DFT results

Task: estimate the HSE06 result for C on Si's site next to C on Si's site in β-Si3N4 (P63/m) (charge +1, spin 1/2, about Cs symmetry, nucleus: C with 4 N at 1.46 to 1.53 Å, part of the defect, 1.46 Å from the atom with the most spin).
Answer: isotropic ¹³C hyperfine coupling constant -30.9 MHz, anisotropic ¹³C HFC A_aniso (A∥ = A_iso + 2A_aniso) 2.05 MHz, N↑ − N↓ in the atom's Voronoi cell -0.011 electrons, s-projected spin magnetization within the atom's PAW sphere -0.005 electrons and PAW-sphere p spin population of the atom -0.021 electrons